Calculations on a native oxygen interstitial in monoclinic AlNbO₄ with DFT-HSE06 yield a (1+/2+) CTL above the VBM of 0.75 eV, a (1+/2+) CTL below the CBM of 4.37 eV, a (0/1+) CTL above the VBM of 1.92 eV, a donor ionization energy (0/1+) of 3.20 eV, a (2−/0) CTL above the VBM of 3.03 eV and a (2−/0) CTL below the CBM of 2.09 eV.

Calculations on a vacant oxygen site in C₉H₅CrNO₄ [P2₁/c, no. 14] (Wyckoff position 4e at (0.45, 0.62, 0.05)) with r2SCAN+rVV10 with HSE06 band edges yield a (0/1+) CTL above the VBM of 0.23 eV, a donor ionization energy (0/1+) of 2.46 eV, an acceptor ionization energy (1−/0) of 2.31 eV and a (1−/0) CTL below the CBM of 0.38 eV.

Calculations on C₂H₇MnO₈P [P2₁/c, no. 14] with r2SCAN+U+rVV10 yield an E_exf of 51.0 meV Å⁻², an exfoliation energy per atom of 57 meV/atom, an exfoliation energy without layer relaxation of 72.6 meV Å⁻² and a monolayer IP of 5.65 eV.

Calculations on fluorine incorporated on the tellurium sublattice in AgCuAl₂Te₄ [I4̄, no. 82] with r2SCAN+rVV10 with HSE06 band edges yield an E_ZPL (electron capture, initial charge 0) of 1.22 eV and a structural relaxation energy after a defect of charge 0 captures an electron of 1.11 eV.

With r2SCAN+rVV10 with HSE06 band edges, we obtain for dysprosium incorporated on the calcium sublattice in Ca₃AsCl₃ [Pm3̄m, no. 221] (remark: further charges may be stable) a number of unpaired electrons outside 4f shells in charge state +1 of 0.00 and a number of unpaired electrons outside 4f shells in charge state 0 of 1.

Calculations on vacancy-mediated chlorine diffusion on the tellurium sublattice in CdTe [F4̄3m, no. 216] (zinc-blende, q=+1) with DFT-r2SCAN (remark: The lowest form's or the saddle's largest moves, in the smaller cell and then in HSE06, add up to over 0.8 Å, so HSE06's value is less sure) yield a migration energy (E_m) for three-dimensional transport of 1.57 eV.

With DFT-r2SCAN, we obtain for a neutral vacant calcium site in Ca₃SiO [Pnma, no. 62] (Wyckoff 4c, x = -0.0, y = 0.25, z = 0.04, calcium-rich) a formation energy of the unrelaxed defect of 2.91 eV and a Δμ_tot of 0.0 Bohr magnetons.

Calculations on the hydrogen–vacancy complex (Hᵢ–Va_{O}) in HfSiO₄ [I4₁/amd, no. 141] with DFT-HSE06 yield a metastable (2+/3+) CTL above the VBM of 4.22 eV, a metastable (2+/3+) CTL below the CBM of 3.02 eV, a metastable acceptor ionization energy (1−/0) of 5.13 eV and a metastable (1−/0) CTL below the CBM of 2.11 eV.

Calculations on the (110) surface of AgCuIn2Se4 [I-4] (ending in CuInSe2 over Se, from the bulk band edges) with DFT-HSE06 yield an electron affinity of 4.94 eV.

With r2SCAN+rVV10, we obtain for a self-trapped hole polaron in C₂H₄CdN₈O₂ [P1̄, no. 2] an E_ST of 0.39 eV, a level position above the VBM of 1.06 eV and a lattice deformation energy of 0.67 eV.

With r2SCAN+rVV10 with HSE06 band edges, we obtain for fluorine incorporated on the sulfur sublattice in WMoSe₂S₂ [P6̄m2, no. 187] an E_ZPL (electron capture, initial charge +1) of 0.80 eV, a structural relaxation energy after a defect of charge +1 captures an electron of 0.43 eV, an avg. phonon energy (e⁻ capture at q = +1) of 18 meV, a lower limit of the Huang-Rhys parameter for electron capture at q = +1 of 23.8, a classical activation energy for non-radiative electron capture by a centre of charge +1 of 0.08 eV and a vertical emission energy for radiative electron capture by the +1 state of 0.37 eV.

Calculations on the (011) facet of AgCoPO₄ [P1̄, no. 2] (2 O termination above AgCoP) with r2SCAN+U yield an energy of the lowest unoccupied surface state below the CBM of 0.36 eV and a mean in-plane tensile surface stress of 1.7 N/m.

Calculations on SiP [R3̄m, no. 166] with r2SCAN+rVV10 yield a geometric thickness of one layer (without vdW radii) of 4.31 Å, a single-layer strain on separation from the parent crystal of 0.0 %, a repeat distance per layer in the bulk of 7.60 Å and a min. interlayer contact length of 3.87 Å.

Calculations on the (100) surface of SmSF [P4/nmm] (ending in SmSF over SmSF, from the bulk band edges) with DFT-HSE06 (remark: 4f levels left out) yield an electron affinity of 3.97 eV.

With DFT-r2SCAN, we obtain for a small electron polaron in Rb₂Li₁₄Pb₃O₁₄ [Immm, no. 71] an E_ST of 0.41 eV, an energy level below the conduction band minimum of 1.57 eV, a lattice deformation energy of 1.16 eV and a hopping activation energy E_a of 0.36 eV.

With DFT-r2SCAN, we obtain for the (100) surface of Bi2Pd(SeO3)4 [P21/c] (ending in O over BiO, from the bulk band edges) an ionisation energy of 6.63 eV.

Calculations on ZrTiS6 [Pm] with r2SCAN+rVV10 yield an E_exf of 21.3 meV Å⁻², an exfoliation energy per atom of 48 meV/atom, a work function difference ΔΦ between the two faces of the monolayer of 0.23 eV, a geometric thickness of one layer (without vdW radii) of 5.79 Å and a repeat distance per layer in the bulk of 8.85 Å.

Calculations on the (110) facet of PbLa₃I₃ [I4₁32, no. 214] (a half-occupied layer of La₂I₄ termination above PbLa₃I₃) with r2SCAN+rVV10 yield a work function of 2.86 eV.

With r2SCAN+rVV10 with HSE06 band edges, we obtain for a vacant beryllium site in ZnBeTe₂ [Pmn2₁, no. 31] (defect formation energy minimized over growth conditions) (remark: further charges may be stable) a defect formation energy at the valence band maximum (q = -1) of 2.20 eV and a defect formation energy at the valence band maximum (q = -2) of 2.58 eV.

Calculations on a self-trapped hole polaron in Hf₂ON₂ [P1, no. 1] with DFT-r2SCAN yield an E_ST of 0.23 eV, a level position above the VBM of 0.71 eV and a lattice deformation energy of 0.48 eV.

With DFT-HSE06, we obtain for the (010) facet of C₈H₈CoN₄O₂S₂ [P2₁/c, no. 14] (H termination above H and C, from the bulk band edges) an ionisation energy of 5.90 eV.

Calculations on the (010) surface of SrGa2S4 [Fddd] (ending in S over 2 Sr, from the bulk band edges) with DFT-r2SCAN yield an ionisation energy of 5.31 eV.

With r2SCAN with HSE06 band edges, we obtain for sulfur incorporated on the oxygen sublattice in MoO₃ [Pna2₁, no. 33] (site at 0.2 0.29 0.46, multiplicity 4, Wyckoff letter a) (remark: further charges may be stable) an E_ZPL (hole capture, initial charge +2) of 2.21 eV, a relaxation energy for hole capture in charge state +2 of 1.11 eV, an average phonon energy ⟨ħω⟩ for hole trapping at a defect of charge +2 of 53 meV, a classical barrier ΔE_b for non-radiative hole capture in the +2 charge state of 0.27 eV, a peak emission energy E_em for hole capture at charge +2 (if radiative) of 1.10 eV and a FWHM at 300 K of the luminescence from hole capture by a centre of charge +2 of 0.65 eV.

With r2SCAN with HSE06 band edges, we obtain for a vacant oxygen site in wadeite (K₂ZrSi₃O₉) (Wyckoff position 6h (0.48, 0.39, 0.25)) a N_unpaired (q = +2) of 0.00, a N_unpaired (q = 0) of 0.00 and a N_unpaired (q = -1) of 1.